Ga2In2NSb3 (P3m1) | DFT-PBEsol | lowest optical phonon at the zone centre (negative if imaginary): -131.4 cm⁻¹